| Crystal | Symmetry | Functional | Result |
|---|---|---|---|
| CaMnGeO4 | Pnma | HSE06 hybrid DFT | ε_inf 3.12; RI 1.77; Δn 0.094; reflectivity below the band gap 0.077; electronic polarizability 9.33 Å³ per formula unit |
| monoclinic Rb2NaMnO4 | P2_1/m | HSE06 hybrid DFT | ε_inf 2.77; RI 1.67; Δn 0.028; reflectivity below the band gap 0.062; electronic polarizability 12.3 Å³ per formula unit |
| K3VS4 | Pnma | HSE06 hybrid DFT | ε_inf 3.85; RI 1.96; Δn 0.046; reflectivity below the band gap 0.105; electronic polarizability 25.0 Å³ per formula unit |
| orthorhombic AgMgF3 | Pnma | r2SCAN meta-GGA | ε_inf 2.58; ε_ion 5.86; RI 1.61; Δn 0.003; reflectivity below the band gap 0.054; electronic polarizability 4.90 Å³ per formula unit |
| monoclinic Rb2GeS3 | C2/m | HSE06 hybrid DFT | ε_inf 3.40; RI 1.84; Δn 0.138; reflectivity below the band gap 0.088; electronic polarizability 19.1 Å³ per formula unit |
| aluminogermanate sodalite Na4Al3Ge3O12Br | - | r2SCAN meta-GGA | ε_inf 2.38; ε_ion 2.74; RI 1.54; Δn 0.000; reflectivity below the band gap 0.045; electronic polarizability 28.2 Å³ per formula unit |
| trigonal LaInIrO6 | P-31c | HSE06 hybrid DFT | ε_inf 5.66; RI 2.38; Δn 0.243; reflectivity below the band gap 0.167; electronic polarizability 18.7 Å³ per formula unit |
| orthorhombic SrZnOSe | Cmc2_1 | HSE06 hybrid DFT | ε_inf 4.41; RI 2.10; Δn 0.175; reflectivity below the band gap 0.126; electronic polarizability 10.7 Å³ per formula unit |
| tetragonal Zr2TiPt4Sb4 | I-42m | r2SCAN meta-GGA | ε_inf 16.6; ε_ion 3.02; RI 4.08; Δn 0.087; reflectivity below the band gap 0.368; electronic polarizability 49.7 Å³ per formula unit |
| orthorhombic Mg3HgO4 | Pmn2_1 | r2SCAN meta-GGA | ε_inf 3.81; ε_ion 4.62; RI 1.95; Δn 0.071; reflectivity below the band gap 0.104; electronic polarizability 12.1 Å³ per formula unit |
| orthorhombic CuRhGeS4 | Imma | HSE06 hybrid DFT | ε_inf 9.90; RI 3.15; Δn 0.119; reflectivity below the band gap 0.268; electronic polarizability 21.6 Å³ per formula unit |
| B2 caesium auride | - | r2SCAN meta-GGA | ε_inf 5.10; ε_ion 3.44; RI 2.26; Δn 0.000; reflectivity below the band gap 0.149; electronic polarizability 10.8 Å³ per formula unit |
| orthorhombic BiCdS2Cl | Pnma | HSE06 hybrid DFT | ε_inf 6.84; RI 2.62; Δn 0.382; reflectivity below the band gap 0.200; electronic polarizability 19.1 Å³ per formula unit |
| olivine-type NaEuGeO4 | - | HSE06 hybrid DFT | ε_inf 3.06; RI 1.75; Δn 0.057; reflectivity below the band gap 0.074; electronic polarizability 9.76 Å³ per formula unit |
| BaNi2Sn2O7 | I4/mmm | r²SCAN+U and HSE06 | ε_inf 4.22; ε_ion 10.6; RI 2.06; Δn 0.011; reflectivity below the band gap 0.119; electronic polarizability 18.1 Å³ per formula unit |
| rhombohedral CaIn2As2O7 | R32 | HSE06 hybrid DFT | ε_inf 3.10; RI 1.76; Δn 0.108; reflectivity below the band gap 0.076; electronic polarizability 20.6 Å³ per formula unit |